crystal & system & method & remark & result \\
\hline
a Mo vacancy near the interface of amorphous HfO2 on monolayer MoS2 & 3.1 Å into the monolayer MoS2 from interface 2, at a site bonded to 6 S & TASK & one site in one model; one charge is only metastable; the carrier is trapped on other atoms nearby; not converged with the cell's size; the same calculation in HSE06 missed its lab check & CTL (-2/-3) referenced to the VBM of single-layer MoS$_{2}$ 2.16 eV \\
interstitial H defect in the near-interface region of an amorphous SiO$_{2}$/monolayer MoS$_{2}$ stack & 0.4 Å into the monolayer MoS2 from interface 2, bonded to 1 O at charge +1, bonded to 1 S at charge -1 & HSE06+D3(BJ) & one site in one model; this method missed its lab check & CTL (+1/-1) referenced to the VBM of single-layer MoS$_{2}$ 1.98 eV; thermodynamic (+1/-1) charge-state transition level below the CB minimum of single-layer MoS$_{2}$ 0.14 eV; thermodynamic transition level ε(+1/-1) relative to the valence band maximum of amorphous SiO$_{2}$ 4.75 eV; depth of the (+1/-1) defect level below the conduction band edge of amorphous SiO$_{2}$ 2.72 eV \\
interstitial H defect in the near-interface region of an amorphous Al$_{2}$O$_{3}$/monolayer MoS$_{2}$ stack & 0.4 Å into the monolayer MoS2 from interface 2, bonded to 1 O at charge +1, bonded to 1 Al at charge -1 & HSE06+D3(BJ) & one site in one model; not converged with the cell's size; its depth differs with its charge; this method missed its lab check & CTL (+1/-1) referenced to the VBM of single-layer MoS$_{2}$ 1.98 eV; thermodynamic (+1/-1) charge-state transition level below the CB minimum of single-layer MoS$_{2}$ 0.14 eV; thermodynamic transition level ε(+1/-1) relative to the valence band maximum of amorphous Al$_{2}$O$_{3}$ 3.11 eV; depth of the (+1/-1) defect level below the conduction band edge of amorphous Al$_{2}$O$_{3}$ 2.33 eV \\